Computed values

According to DFT (PBEsol), TaZr2Mg (space group Cmmm, no. 65) has a formation energy from the elements of 0.1 eV per atom.
At the hybrid DFT (HSE06) level, Ga4Sc3HfSb4 (space group I4mm, no. 107) shows a mean density of states in a window of roughly ±0.4 eV centred on EF of 0.326 states/eV per atom.
At the PET-OMat-S (machine-learned potential) level, Ca2Sr2As2S (space group I4/mmm, no. 139) shows a lowest zone-centre optic mode frequency (negative when imaginary) of -29.79 cm⁻¹.
According to hybrid DFT (HSE06), FeYSi (space group P4/nmm, no. 129) has a lowest zone-centre optic mode frequency (negative when imaginary) of 145.5 cm⁻¹.
At the DFT (r2SCAN) level, TiHf2O6 (space group C2/m, no. 12) shows a hole effective mass (harmonic mean over directions) of 3.256 m_0, an ω_max(Γ) of the simulation cell of 794.8 cm⁻¹ and a formation energy referenced to the C2/m phases of HfO2 and TiO2 of 11.38 meV per atom.
At the hybrid DFT (HSE06) level, GaCaSr2N3 (space group P4/mmm, no. 123) (shear strain of +5.4% between the [110] and [001] directions) shows a calculated band gap Eg of 0.4 eV.
According to SG4, Cu2Ca (space group Imma, no. 74) (lattice parameters set to CaAu2 values) has a calculated band gap Eg of 0.0 eV.
At the DFT (PBEsol) level, GeSiC (space group Imm2, no. 44) (+3% axial strain along [100] at fixed cross-section) shows a lowest zone-centre optic mode frequency (negative when imaginary) of 121.8 cm⁻¹.
At the HSE06+BSE level, SnLi2Na2O4 (space group C2/m, no. 12) (ε_[100] = +3%, uniaxial) shows a binding energy Eb of the lowest-energy direct exciton of 0.680 eV, a spectral position of the lowest-energy bright exciton of 3.097 eV and a refractive index at 589 nm including excitonic effects of 1.843.
At the DFT (r2SCAN) level, CdSnAs2 (cadmium tin arsenide) (space group P-4m2, no. 115) (ε_biax = +1.2% in the (001) plane) shows a volume of 29 A^3/atom.
At the DFT (PBEsol) level, dhcp palladium (space group P6_3/mmc, no. 194) (remark: without LO-TO splitting) shows an ω_max(Γ) of 231 cm⁻¹.
At the DFT (r2SCAN) level, ordered Zn0.5Cd0.5SnSb2 (space group I-4, no. 82) shows a volume of 33 A^3/atom.
According to DFT (PBEsol), ordered Ba1.5Sr0.5SnTe3 (space group Cm, no. 8) has a calculated density of 5.558 g/cm³, an average nearest-neighbour interatomic distance of 3.261 Å, a cell parameter a of 24.59 Å, a lattice constant b of 4.719 Å, a c lattice constant of 8.202 Å and a β (conventional cell) of 109.4 deg.
According to DFT (PBEsol), orthorhombic copper zinc silicon sulfide (at 2.5 gigapascals) has a lowest zone-centre optic mode frequency (negative when imaginary) of 60.71 cm⁻¹, an ε∞ (isotropic average) of 7.707 and an orientationally averaged refractive index in the long-wavelength limit of 2.776.
According to DFT (r2SCAN), Al2Pd4Mg3 (space group P-3m1, no. 164) has an electron-phonon resistivity at 300 K of 8 uOhm cm.
According to DFT (r2SCAN), ordered Mo0.5W0.5Al2 (space group Cmmm, no. 65) has a volume of 15 A^3/atom.